{"compound": "alpha-Al2O3", "space_group": "R-3c", "system": "Mg on Al's site, charge +1, spin 1, about C1 symmetry, nucleus: O with 3 Al at 1.87 to 2.05 Å and 1 Mg at 2.36 Å, with the most spin", "method": "PBEsol on HSE06 geometries", "isotropic hyperfine interaction with the oxygen-17 nucleus [MHz]": -12.1, "¹⁷O anisotropic HFCC A_aniso (A∥ = A_iso + 2A_aniso) [MHz]": -36.8, "nuclear quadrupole coupling constant of ¹⁷O [MHz]": -6.97, "Voronoi spin population of the atom [electrons]": 0.482}
{"compound": "zincite (zinc oxide)", "system": "V_Zn-Ga_Zn, charge +1, spin 1, about Cs symmetry, nucleus: O with 3 Zn at 1.89 to 1.91 Å, 3.49 Å from the atom with the most spin", "method": "PBEsol on HSE06 geometries", "isotropic hyperfine interaction with the oxygen-17 nucleus [MHz]": -4.00, "¹⁷O anisotropic HFCC A_aniso (A∥ = A_iso + 2A_aniso) [MHz]": -8.22, "nuclear quadrupole coupling constant of ¹⁷O [MHz]": 1.75, "Voronoi spin population of the atom [electrons]": 0.119}
{"compound": "alpha-quartz silica", "space_group": "P3221, #154", "system": "Se_O, charge +1, spin 1/2, about C1 symmetry, nucleus: O with 2 Si at 1.58 to 1.62 Å, 3.12 Å from the atom with the most spin", "method": "r2SCAN on HSE06 geometries", "remark": "in a test radical the isotropic part was over 25% off the all-electron value", "isotropic hyperfine interaction with the oxygen-17 nucleus [MHz]": -3.21, "¹⁷O anisotropic HFCC A_aniso (A∥ = A_iso + 2A_aniso) [MHz]": -4.90}
{"compound": "rutile TiO2", "space_group": "P42/mnm", "system": "Fe on Ti's site, charge +2, spin 2, about Cs symmetry, nucleus: O with 1 Fe at 1.85 Å and 2 Ti at 1.97 to 1.99 Å, 1.85 Å from the atom with the most spin", "method": "r2SCAN on HSE06 geometries", "remark": "in a test radical the isotropic part was over 25% off the all-electron value", "isotropic hyperfine interaction with the oxygen-17 nucleus [MHz]": -0.41, "¹⁷O anisotropic HFCC A_aniso (A∥ = A_iso + 2A_aniso) [MHz]": 2.58}